First-principles data

With ωB97M-V//ωB97X-D3(BJ), we obtain for the formation of the ZrS⁺/S⁻ ion pair in electron collisions with free ZrS₂ molecules (remark: not checked against measurements) a thermochemical onset at 0 K of 9.71 eV.

Calculations on the gas-phase dissociative ionization e⁻ + Ta(SiMe3)F4 → Ta(SiMe3)F3⁺ + F + 2 e⁻ with PBE0-D3(BJ)//ωB97X-D3(BJ) (remark: not checked against measurements) yield a thermochemical onset at 0 K of 12.53 eV.

With CCSD(T)//ωB97X-D3(BJ), we obtain for the MgH⁻ + H dissociation channel of electron attachment to an isolated MgH₂ molecule (remark: not checked against measurements) a thermochemical onset at 0 K of 2.12 eV.

Calculations on the SbF⁻ + O dissociation channel of electron attachment to an isolated SbOF molecule with CCSD(T)//ωB97X-D3(BJ) (remark: not checked against measurements) yield a thermochemical onset at 0 K of 3.51 eV.